DFT results

Compound, Symmetry, System, experiment, Theory, Remark, Result
tetragonal GeSi2, "I41/amd, No. 141", "+2% uniaxial strain along [100], other dimensions held", -, sX-LDA, -, computed bandgap energy 0.6 eV
orthorhombic lead tin selenide PbSn3Se4, "Cmmm, No. 65", -, -, r2SCAN, -, density 6.564 g/cm3; average nearest-neighbour interatomic distance 3.013 Å; a-axis lattice constant 8.571 Å; lattice constant b 12.12 Å; c-axis length 4.284 Å; average of the 6 shortest interatomic distances from the Se site 3.030 Å
tetragonal intermetallic PtIrAl2, "I-4m2, No. 119", -, -, r2SCAN, -, "density of states within about 0.2 eV of the Fermi energy 0.416 states/eV per atom; average vF 5.507 10⁵ m/s; polarization-averaged intraband plasma energy 5.413 eV; ħω_p,ab 5.659 eV; ωp ∥ c 4.887 eV; directionally averaged resistivity–mean free path product 11.24 10⁻¹⁶ Ω m²"
orthorhombic hafnium niobium vanadium carbide HfNbV2C4, "Cmmm, No. 65", -, -, PBEsol, -, computed bandgap energy 0.0 eV
tetragonal yttrium cobalt germanide YCo2Ge2, "I4/mmm, No. 139", +3% biaxial strain in the (001) plane, -, MACE-MPA-0 (machine-learned potential), without LO-TO splitting, top zone-centre optical mode 264 cm^-1
monoclinic intermetallic Cu4AgIn, "C2/m, No. 12", on the lattice of Au4AgIn, -, HISS+SOC, -, computed bandgap energy 0.0 eV
MgLu2HfO6, R-3, -, -, r2SCAN-L, -, computed bandgap energy 4.6 eV
rhombohedral gold chromium selenide AuCrSe2, "R3m, No. 160", -, -, r2SCAN+rVV10, -, largest local magnetic moment (spin contribution) 3.032 μB
rhombohedral beryllium magnesium zinc telluride BeMg2Zn2Te5, "R3m, No. 160", -, -, r2SCAN, -, frequency of the lowest Γ-point optical mode (negative values denote imaginary frequencies) 28.49 cm^-1
AgCuF6, R-3, -1.2% biaxial strain in the (11-20) plane, -, HSE06, -, largest local magnetic moment (spin contribution) 1.252 μB; energy difference ΔE with respect to the unstrained lattice 1.222 meV per atom; average in-plane stress (tensile positive) -1.295 GPa
monoclinic In3GaP3As, "Cm, No. 8", "+2.4% biaxial strain in the (001) plane, other dimensions held", -, PBEsol, without LO-TO splitting, top zone-centre optical mode 320 cm^-1
tetragonal strontium hafnium selenide Sr2HfSe4, "I4/mmm, No. 139", -, -, HSE12, -, "computed direct gap Eg,dir 1.488 eV"
CdSbP, I212121, on the lattice of CdAsP, -, HSE06, -, "computed direct gap Eg,dir 1.397 eV"
tetragonal intermetallic Ta4Nb4NiPd3, "I4mm, No. 107", -, -, PBEsol, -, frequency of the lowest Γ-point optical mode (negative values denote imaginary frequencies) 56.60 cm^-1
tetragonal intermetallic MnFe2Co3, "P4/mmm, No. 123", -1.2% biaxial strain in the (110) plane, -, MEAM (force field), -, frequency of the lowest Γ-point optical mode (negative values denote imaginary frequencies) 144.0 cm^-1
MoRh2Zn, P4/mmm, -, -, r2SCAN, -, frequency of the lowest Γ-point optical mode (negative values denote imaginary frequencies) 137.2 cm^-1
tetragonal intermetallic MgAu2Zn, "P4/mmm, No. 123", -, -, HSE06, -, computed bandgap energy 0.0 eV
monoclinic strontium calcium cadmium selenide SrCa4CdSe6, "C2/m, No. 12", "-3.6% biaxial strain in the (010) plane, other dimensions held", -, PBEsol, without LO-TO splitting, top zone-centre optical mode 253 cm^-1
orthorhombic GeO2, "Ima2, No. 46", +1% uniaxial strain along [100], -, r2SCAN, -, energy difference ΔE with respect to the unstrained lattice 0.298 meV per atom; uniaxial stress σ (positive in tension) 0.513 GPa
monoclinic CsK2RbAu2P2, "Pm, No. 6", -, -, HSE06, -, ΔEf -0.5 eV per atom
rhombohedral RbBaSrO6Cl, "R3m, No. 160", -, -, r2SCAN, doubtful, harmonic average of the effective mass of holes over crystal directions 2.803 m_0
orthorhombic potassium gold selenide KAuSe, "Cmcm, No. 63", -, -, optB86b-vdW, -, ΔEf -0.7 eV per atom
tetragonal intermetallic MgSc2Pd3, "P4/mmm, No. 123", -, -, PBEsol, -, "density of states within about 0.2 eV of the Fermi energy 0.530 states/eV per atom; polarization-averaged intraband plasma energy 5.918 eV; ħω_p,ab 5.676 eV; ωp ∥ c 6.374 eV; directionally averaged resistivity–mean free path product 9.126 10⁻¹⁶ Ω m²; (ρλ)_ab 10.20 10⁻¹⁶ Ω m²"
Rb3ClBr2, P-3m1, at 0.5 GPa, -, WC, -, computed bandgap energy 4.4 eV
rhombohedral intermetallic SrIrCuZn, "R3m, No. 160", -, -, r2SCAN, without LO-TO splitting, top zone-centre optical mode 239 cm^-1
orthorhombic barium lutetium oxide BaLu2O4, "Cmcm, No. 63", -, -, MACE-MPA-0 (machine-learned potential), -, cell volume per atom 15 Å3/atom
tetragonal Sr2TeH2, "I4/mmm, No. 139", -, -, r2SCAN, -, harmonic average of the effective mass of holes over crystal directions 0.645 m_0
tetragonal intermetallic Hf2Ga, "I4/mcm, No. 140", -, "band gap 0 eV (C16 (Al2Cu type), a metal, no gap)", r2SCAN, -, computed bandgap energy 0.0 eV
trigonal InGa3Te3S, "P3m1, No. 156", at 1 GPa, -, MACE-MPA-0+D3(BJ) (machine-learned potential), -, frequency of the lowest Γ-point optical mode (negative values denote imaginary frequencies) 24.77 cm^-1
TiV2CN2, P3m1, on the lattice of TiW2CN2, -, PBEsol, -, frequency of the lowest Γ-point optical mode (negative values denote imaginary frequencies) 151.4 cm^-1
trigonal LiFeO6Cl, "P312, No. 149", -, -, MACE-MPA-0 (machine-learned potential), without LO-TO splitting, top zone-centre optical mode 620 cm^-1
trigonal GaB2NAs2, "P3m1, No. 156", at 3 GPa, -, HSE06, -, relative volume variation -1.896 %